Calculated properties

* GaAs (dopant: Zn, doping density: 10^18.5/cm³, growth: 850 °C at anion share 0.3): VASP (PBEsol) log₁₀ of the valence-band hole concentration in cm⁻³ 18.50, log₁₀ of the concentration of compensating charges in cm⁻³ 12.99, log10 of the solubility limit in cm⁻³ 20.49, supersaturation Δμ -0.846 eV
* LaBiUO6 in P3m1, element: O, temperature: 1200, vacancies: 2: PET-OMat, by classical dynamics (remark: the mean slope of a curved Arrhenius plot) Arrhenius activation energy of oxygen diffusivity with 2% of oxygen sites unoccupied from MD simulations using a foundation potential 0.43 eV